We ran r²SCAN+rVV10 on I$_4$K (P1) and found that its reflectance at a wavelength of 450 nm is 24 %, its reflectance at a wavelength of 550 nm is 28 %, its reflectance at a wavelength of 633 nm is 31 % and its reflectance at a wavelength of 650 nm is 32 %.

We ran DFT-r2SCAN on Sc2MgAl9 (P4/mmm) and found that its reflectance at a wavelength of 450 nm is 68 %, its reflectance at a wavelength of 550 nm is 71 %, its reflectance at a wavelength of 633 nm is 68 % and its reflectance at a wavelength of 650 nm is 67 %.

When Bi$_9$CaLa$_2$ (P4/mmm) is calculated with r²SCAN+rVV10, the reflectance at a wavelength of 450 nm is 65 %, the reflectance at a wavelength of 550 nm is 69 %, the reflectance at a wavelength of 633 nm is 73 % and the reflectance at a wavelength of 650 nm is 73 %.

We ran DFT-r2SCAN on InPd$_{14}$Y (P4/mmm) and found that its reflectance at a wavelength of 450 nm is 56 %, its reflectance at a wavelength of 550 nm is 59 %, its reflectance at a wavelength of 633 nm is 65 % and its reflectance at a wavelength of 650 nm is 66 %.

We ran DFT-r2SCAN on MgMoZr (P4/nmm) and found that its reflectance at a wavelength of 450 nm is 59 %, its reflectance at a wavelength of 550 nm is 58 %, its reflectance at a wavelength of 633 nm is 55 % and its reflectance at a wavelength of 650 nm is 55 %.

We ran DFT-r2SCAN on Rh3Bi2As (Cmc21) and found that its reflectance at a wavelength of 450 nm is 53 %, its reflectance at a wavelength of 550 nm is 53 %, its reflectance at a wavelength of 633 nm is 53 % and its reflectance at a wavelength of 650 nm is 54 %.

We ran DFT-r2SCAN on SnBF4 (P21/c) and found that its reflectance at a wavelength of 450 nm is 37 %, its reflectance at a wavelength of 550 nm is 38 %, its reflectance at a wavelength of 633 nm is 30 % and its reflectance at a wavelength of 650 nm is 29 %.

We ran DFT-r2SCAN on Ag$_2$RuZn$_5$ (I4/mmm) and found that its reflectance at a wavelength of 450 nm is 51 %, its reflectance at a wavelength of 550 nm is 45 %, its reflectance at a wavelength of 633 nm is 49 % and its reflectance at a wavelength of 650 nm is 50 %.

When As$_3$Ni$_4$Rb (P4/mmm) is calculated with DFT-r2SCAN, the reflectance at a wavelength of 450 nm is 37 %, the reflectance at a wavelength of 550 nm is 55 %, the reflectance at a wavelength of 633 nm is 61 % and the reflectance at a wavelength of 650 nm is 61 %.

We ran r²SCAN+rVV10 on BiTeY (P4/nmm) and found that its reflectance at a wavelength of 450 nm is 41 %, its reflectance at a wavelength of 550 nm is 34 %, its reflectance at a wavelength of 633 nm is 33 % and its reflectance at a wavelength of 650 nm is 36 %.

We ran DFT-r2SCAN on CS$_3$Sc$_8$Te$_4$ (R$\bar{3}$m) and found that its reflectance at a wavelength of 450 nm is 28 %, its reflectance at a wavelength of 550 nm is 31 %, its reflectance at a wavelength of 633 nm is 36 % and its reflectance at a wavelength of 650 nm is 36 %.

When CmIr3P (I4mm) is calculated with DFT-r2SCAN, the reflectance at a wavelength of 450 nm is 51 %, the reflectance at a wavelength of 550 nm is 53 %, the reflectance at a wavelength of 633 nm is 56 % and the reflectance at a wavelength of 650 nm is 57 %.

When OsSc$_2$Zn (P4/mmm) is calculated with DFT-r2SCAN, the reflectance at a wavelength of 450 nm is 46 %, the reflectance at a wavelength of 550 nm is 48 %, the reflectance at a wavelength of 633 nm is 48 % and the reflectance at a wavelength of 650 nm is 48 %.

We ran DFT-r2SCAN on Ga$_2$Hf$_6$Ni (P$\bar{6}$2m) and found that its reflectance at a wavelength of 450 nm is 51 %, its reflectance at a wavelength of 550 nm is 53 %, its reflectance at a wavelength of 633 nm is 51 % and its reflectance at a wavelength of 650 nm is 50 %.

We ran DFT-r2SCAN on Al$_2$InMg$_9$ (P4/mmm) and found that its reflectance at a wavelength of 450 nm is 85 %, its reflectance at a wavelength of 550 nm is 84 %, its reflectance at a wavelength of 633 nm is 82 % and its reflectance at a wavelength of 650 nm is 82 %.

We ran DFT-r2SCAN on B$_3$Ni$_{10}$Ti (Fm$\bar{3}$m) and found that its reflectance at a wavelength of 450 nm is 53 %, its reflectance at a wavelength of 550 nm is 58 %, its reflectance at a wavelength of 633 nm is 63 % and its reflectance at a wavelength of 650 nm is 63 %.

We ran r²SCAN+rVV10 on AsSn$_4$Te$_7$ (P$\bar{3}$m1) and found that its reflectance at a wavelength of 450 nm is 58 %, its reflectance at a wavelength of 550 nm is 59 %, its reflectance at a wavelength of 633 nm is 61 % and its reflectance at a wavelength of 650 nm is 60 %.

When MoNiP (P$\bar{6}$2m) is calculated with DFT-r2SCAN, the reflectance at a wavelength of 450 nm is 48 %, the reflectance at a wavelength of 550 nm is 49 %, the reflectance at a wavelength of 633 nm is 49 % and the reflectance at a wavelength of 650 nm is 50 %.

When RhSe$_6$Ta$_2$ (C2/m) is calculated with r²SCAN+rVV10, the reflectance at a wavelength of 450 nm is 39 %, the reflectance at a wavelength of 550 nm is 35 %, the reflectance at a wavelength of 633 nm is 33 % and the reflectance at a wavelength of 650 nm is 33 %.

We ran DFT-r2SCAN on Au$_8$Mg$_2$Zn (Immm) and found that its reflectance at a wavelength of 450 nm is 64 %, its reflectance at a wavelength of 550 nm is 75 %, its reflectance at a wavelength of 633 nm is 83 % and its reflectance at a wavelength of 650 nm is 84 %.

When CrFe$_2$Ni (Cmm2) is calculated with DFT-r2SCAN, the reflectance at a wavelength of 450 nm is 60 %, the reflectance at a wavelength of 550 nm is 61 %, the reflectance at a wavelength of 633 nm is 64 % and the reflectance at a wavelength of 650 nm is 64 %.

When CuScY$_2$ (Pnma) is calculated with DFT-r2SCAN, the reflectance at a wavelength of 450 nm is 51 %, the reflectance at a wavelength of 550 nm is 56 %, the reflectance at a wavelength of 633 nm is 55 % and the reflectance at a wavelength of 650 nm is 55 %.

When Y2Cu4Zn5 (Immm) is calculated with DFT-r2SCAN, the reflectance at a wavelength of 450 nm is 51 %, the reflectance at a wavelength of 550 nm is 67 %, the reflectance at a wavelength of 633 nm is 70 % and the reflectance at a wavelength of 650 nm is 70 %.

We ran r²SCAN+rVV10 on La$_4$SeSiTe$_2$ (P2/m) and found that its reflectance at a wavelength of 450 nm is 28 %, its reflectance at a wavelength of 550 nm is 26 %, its reflectance at a wavelength of 633 nm is 26 % and its reflectance at a wavelength of 650 nm is 26 %.